Computed values

Mg₅CdS₂Se₂Te₂ in No. 1; GGA-PBEsol (remark: without LO-TO splitting); top optical phonon: 333 cm⁻¹
HfZrAg in No. 107; PET-OMat-S (machine-learned potential) (remark: without LO-TO splitting); top optical phonon: 180 cm⁻¹
Rb₂CuAuO₄ in No. 38; MACE-MPA-0+D3(BJ) (machine-learned potential) (remark: without LO-TO splitting); top optical phonon: 604 cm⁻¹
PbScO₂F in No. 11; r²SCAN (remark: without LO-TO splitting); top optical phonon: 555 cm⁻¹